DFT results

## Rb4FeCrO8 (Pmn21)
r²SCAN results
iron-57 quadrupolar splitting (QS): 0.05 mm/s